With optB88-vdW//rev-vdW-DF2, we obtain for CH2NCH* → CH2NC* + H* on the N-terminated ε-TaN(10-11) surface (remark: not checked against measurements) a reaction energy (each species adsorbed separately) of 0.18 eV.

With r²SCAN, we obtain for In-doped SiGe (F-43m, 6.25% of Ge sites substituted, 1.5×10²¹ cm⁻³) (non-SOC calculation, ordered alloy host at its undoped r2SCAN lattice constants, periodic neutral impurity array) (remark: not checked against measurements) a dopant scattering potential for holes (rms matrix element times cell volume, between states 0.80 Å⁻¹ apart and 0.36 eV from the band edge) of 130 eV Å³.

Calculations on F on O's site (1.3 Å outside the electrode's outer plane that the polarization points away from; nearest its centre are F at 0.0 Å, Zr at 2.2 Å and Ti at 2.3 Å) in a stack of orthorhombic Hf0.5Zr0.5O2 between TiN(111) electrodes with 5.6 more O per nm² with PBEsol on r2SCAN geometries (remark: atoms' shifts narrowly missed their lab check; one small model of the interface; the oxide has a head-to-head domain wall) yield an initial-state O 1s binding-energy shift caused by the defect (mean over 2 atoms 3.0 Å from the defect's centre) of 0.06 eV, an initial-state N 1s binding-energy shift caused by the defect (mean over 2 atoms 3.0 Å from the defect's centre) of -0.03 eV, an initial-state O 1s binding-energy shift caused by the defect (one atom 3.1 Å from the defect's centre) of 0.05 eV and an initial-state Zr 3d binding-energy shift caused by the defect (one atom 3.2 Å from the defect's centre) of 0.01 eV.

Calculations on loss of one H atom from adsorbed AlH(CH3)2 to the surface, forming Al(CH3)2* and H*, on Al-terminated Al3Ti(110) with harmonic transition-state theory on rev-vdW-DF2 (remark: this method missed its lab check on barriers) yield a log10 of the forward rate constant in s⁻¹ (200 °C) of 9.9, a log10 of the forward rate constant in s⁻¹ (300 °C) of 10.6, a log10 of the forward rate constant in s⁻¹ (400 °C) of 11.1, a log10 of the backward rate constant in s⁻¹ (300 °C, per site at unit coverages) of 10.0 and a log10 of the reaction probability per collision from the gas (300 °C) of 0.0.

Calculations on t-phase (P42/nmc) Hf0.5Zr0.5O2 with La and Ga dopants on 3.12% and 3.12% of the cation sites and compensating vacancies on 1.56% of the O sublattice (σ = 0, single SQS configuration, Hf15Zr15LaGaO63) with r2SCAN+rVV10 yield a volume per cation site of 33.52 Å³.

With PBE0-D3(BJ)/SMD//B3LYP-D4 with no outer waters and a literature proton hydration energy, we obtain for the acid–base equilibrium [TiF(OH)(H2O)4]²⁺ ⇌ H⁺ + [TiOF(H2O)4]⁺ in aqueous medium (remark: the same calculation in ωB97M-V/SMD missed its lab check; the method's mean absolute error on like measurements is 4.1 log units) a pKa at 25 °C of -6.2.

Calculations on Rh(111)-supported Ru5 cluster (lowest-energy isomer identified, without surface reaction) with GGA-PBEsol (remark: the same calculation in r2SCAN+rVV10 missed its lab check) yield a binding energy per atom against isolated adatoms (positive if bound) of 1.03 eV, an energy to detach one atom as an isolated adatom of 1.25 eV, an energy per atom relative to the bulk metal of 1.39 eV, a binding energy per atom against free atoms (positive if bound) of 6.38 eV and an energy to split into adsorbed clusters of 3 and 2 atoms of 1.79 eV.

With r2SCAN ΔSCF, we obtain for an In atom (neighbours O at 2.08, 2.12, 2.12, 2.19, 2.24 and 2.60 Å; nearest metal Ga at 3.12 Å) in amorphous InGaZnO4 of low density (5.53 g/cm³) (defect-free, quenched sample 3) (remark: not checked against measurements; a learned potential made the glass) a core-level In 3d binding-energy shift (relative to its element's mean in the defect-free film) of 0.23 eV.

Calculations on the reactant complex of the gas-phase protolysis Cu(Me-amd) + HCl → CuCl + HMe-amd (singlet; HMe-amd: N,N'-dimethylacetamidine, Me-amd: N,N'-dimethylacetamidinate) with r2SCAN-D4//ωB97X-D3(BJ) (remark: not checked against measurements) yield an enthalpy at 298 K relative to the separated reactants of -77.6 kJ/mol.

With optB88-vdW//rev-vdW-DF2, we obtain for Mo(NH)F3* → Mo(HF)NF2* on the Mo/N-terminated β-Mo2N(001) surface (remark: this method puts whole depositions too far uphill) a reaction energy (each species adsorbed separately) of 1.86 eV.

With r2SCAN ΔSCF on r2SCAN+rVV10 geometries, we obtain for a Hf atom (in Cl3Hf; bonded to 3 Cl, and to Cu of the surface) of the adsorbed product of the step HfCl4 → HfCl3* + Cl* on bare Cu(111) (coverage 1.14 per nm²) (remark: its lab check passed, but had no case like this; its calibration, in a metal, may not carry over; the product may have lower forms; less sure for a transition metal in a compound) a core-level Hf 4f7/2 binding energy (from the Fermi level, calibrated to one measured line) of 16.09 eV.

Calculations on tin on the silicon site (SnSi) in sinoite (Si2N2O) (N↑ − N↓ equivalent to 1 μB at q = -1 and 0 μB at q = -2) with HISS (remark: one charge is never the lowest (negative U); one vibration describes it poorly; such barriers missed their lab check, and real ones can be far lower) yield a classical capture barrier from the configuration-coordinate curves (electron capture at charge -1) of 0.04 eV, a Marcus capture barrier (electron capture at charge -1) of 0.00 eV and a Marcus capture barrier (hole capture at charge -2) of 0.97 eV.

With r2SCAN+rVV10, we obtain for the reaction Si-O + H2O → Si-OH + H-O of one molecule with one Si-O bond in vitreous Hf2Si2O5N2 (averaged over 3 representative bonds) (remark: this method missed its lab check on reaction energies; a learned potential made the glass; the search is unsure in glasses with a metal; at some sites the attacked bond doesn't fully break) a reaction energy (from the free gas and the empty glass, negative if favourable) of 0.44 eV.

With HSE, we obtain for the bismuth–vacancy pair moving on the silicon sublattice in 4H-SiC (path: the lowest for long-range travel within one plane, charge +1) (remark: a rival form or path lies close; the supercell may bias an open shell's anisotropy; not checked against measurements) a lowest principal value of the saddle's elastic dipole less the ground state's orientation average (positive if it expands the crystal) of 7.4 eV, a middle principal value of the saddle's elastic dipole less the ground state's orientation average (positive if it expands the crystal) of 9.1 eV and a highest principal value of the saddle's elastic dipole less the ground state's orientation average (positive if it expands the crystal) of 34.4 eV.

Calculations on [Ge(C2H4NO2)(OH)5]2- (solvent: water) (octahedral, singlet, ligand bound by 1 amine N; ligand, in any protonation state: glycinate) with ωB97M-V/SMD//B3LYP-D4 with 12 explicit outer waters yield a total intrinsic atomic orbital charge on the outer waters of -0.79 e.

With HISS, we obtain for defect complex of Sn_In and H near the interface of amorphous HfO2 on amorphous In2O3 (within non-crystalline In2O3, 3.0 Å from interface no. 1) (remark: one site in one model; includes a wider rearrangement of the stack; the same calculation in HSE06 missed its lab check) a transition level above valence band of amorphous In2O3 (+4/+2) of 1.54 eV.

Calculations on Br⁻ production by DEA to gas-phase GeCl2Br2 with GeCl2Br as the neutral fragment with PBE0-D3(BJ)//ωB97X-D3(BJ) (remark: not checked against measurements) yield a thermochemical threshold energy at 0 K of -0.16 eV.

With LAK on r2SCAN geometries, we obtain for a Zn atom (neighbours O at 1.96, 1.97, 1.98 and 2.05 Å; H at 1.84 Å; nearest metal Zn at 2.89 Å; 1.84 Å from the defect) at interstitial H (charge 0; as H on metal; nearest metals Zn at 1.8 Å, Zn at 1.8 Å, Zn at 2.7 Å, Zn at 2.9 Å and Zn at 2.9 Å) in amorphous Ga-Zn oxide (Ga:Zn = 1:5) (remark: a learned potential made the glass; this form is never the stable one in HSE06) a net s spin on the atom (in its PAW sphere) of -0.010 electrons, a net p spin on the atom (in its PAW sphere) of -0.004 electrons and a net d spin on the atom (in its PAW sphere) of 0.067 electrons.

With r²SCAN, we obtain for t-phase HfO2 (P42/nmc) with 12.5% Tb (cation-site basis) and 3.12% compensating O vacancies (O-site basis) (σ = 0, single SQS configuration, Hf28Tb4O62) (remark: the same calculation in r2SCAN+rVV10 missed its lab check; the tetragonal cell is distorted, and is tetragonal only on average; the cell is held, and may deform if free) a mean static permittivity (at fixed strain) of 30.4, a lowest principal static permittivity (at fixed strain) of 27.8, a middle principal static permittivity (at fixed strain) of 28.6 and a highest principal static permittivity (at fixed strain) of 34.9.

Calculations on an isolated pair of neutral Cl and Sn atoms (lowest electronic state found, relative to the separate atoms) with scalar-relativistic ωB97M-V (remark: not checked against measurements) yield an interaction energy (1.2 Å apart) of 61.45 eV, an interaction energy (1.3 Å apart) of 40.69 eV, an interaction energy (1.4 Å apart) of 26.11 eV, an interaction energy (1.5 Å apart) of 15.91 eV, an interaction energy (1.6 Å apart) of 8.867 eV and an interaction energy (1.8 Å apart) of 0.888 eV.

With r2SCAN-D4//ωB97X-D3(BJ), we obtain for the gas-phase ion-pair formation e⁻ + Ta(NtBu)F3 → Ta(NtBu)F2⁺ + F⁻ + e⁻ (remark: not checked against measurements) a thermochemical threshold energy at 0 K of 11.03 eV.

With r2SCAN + T-matrix and Boltzmann transport, we obtain for vanadium on the silicon site in beta-Si3N4 (charge state -1, 2 unpaired electrons, free-carrier scattering neglected, defect concentration 1 × 10²⁰ cm⁻³, directionally averaged) (remark: this method missed its lab check on dopants that give free carriers; the defect's scattering is probably a little low; leaves out scattering by the defect's spin or reorientation; this method makes the pure crystal's conductivity far too high) an added thermal resistivity at 300 K of 7.0 m K/kW.

Calculations on a Cl atom (bonded to Mo; one of 2 alike) of intact adsorbed MoO2Cl2 on silicon (100) surface (2×1) whose dimers each carry one hydrogen atom and one NH2 group, with all the groups on the same side of the row (0.85 nm⁻² coverage) with HSE06 ΔSCF on r2SCAN+rVV10 geometries (remark: not checked against measurements; at best metastable, as a reacted form is lower) yield a core-level Cl 2p3/2 binding-energy shift (relative to Cl bonded to Mo in gaseous MoO2Cl2) of -4.02 eV.

With r2SCAN+rVV10, we obtain for the reaction 1/2 Cl2(g) → Cl(surface) on initially bare GaAs(110), after adsorbing 11.8 Cl per nm² (1.35 nm² cell) (remark: this method missed its lab check on metals; a rebuilt layer, which a real surface needn't reach) a mean reaction energy (from zero up to this coverage) of -1.64 eV and a mean reaction energy (from 8.9 per nm² up to this coverage) of -1.19 eV.